Computed values

formula & symmetry & theory & remark & net magnetization [Bohr magnetons per atom] \\
\hline
CdP2 & Pna21 & HSE06 hybrid DFT & - & 0.0 \\
orthorhombic CdAlSbTe & Pmn2$_{1}$, No. 31 & HSE06 hybrid DFT & - & 0.0 \\
tetragonal Ga$_{4}$GeSb$_{2}$Te & I$\bar{4}$, No. 82 & r2SCAN+rVV10 & - & 0.0 \\
monoclinic HgMoO$_{4}$ & P2/c, No. 13 & r2SCAN meta-GGA & - & 0.0 \\
monoclinic Fe$_{4}$Ge$_{3}$As & Pm, No. 6 & r2SCAN meta-GGA & - & 0.0 \\
cubic Ca$_{6}$Mg$_{2}$O & Fm$\bar{3}$m, No. 225 & r2SCAN meta-GGA & - & 0.0 \\
rhombohedral CaCu$_{4}$As$_{2}$ & R$\bar{3}$m, No. 166 & rev-vdW-DF2 & - & 0.0 \\
triclinic Ca$_{3}$Fe$_{2}$Re$_{2}$O$_{12}$ & P1, No. 1 & r2SCAN+U & - & 0.0 \\
A15 Mo$_{3}$Ga & - & r2SCAN meta-GGA & - & 0.0 \\
tetragonal BaPdCuAl$_{5}$ & P4mm, No. 99 & r2SCAN meta-GGA & - & 0.0 \\
rhombohedral Zr$_{2}$Mn$_{3}$Ir & R$\bar{3}$m, No. 166 & r2SCAN meta-GGA & the magnetic order is undecided & 0.4 \\
Sc2NiPt & Fm-3m & r2SCAN meta-GGA & - & 0.0 \\
cubic V$_{4}$W$_{3}$Al & Im$\bar{3}$m, No. 229 & r2SCAN meta-GGA & - & 0.0 \\
trigonal Sr$_{3}$Ga$_{3}$Ge$_{2}$TaO$_{14}$ & P321, No. 150 & HSE06 hybrid DFT & - & 0.0 \\
Sc4P3S & Cmmm & r2SCAN+rVV10 & - & 0.0 \\
orthorhombic ordered Cd$_{0.8}$Zn$_{0.2}$O & Cmc2$_{1}$, No. 36 & HSE06 hybrid DFT & - & 0.0 \\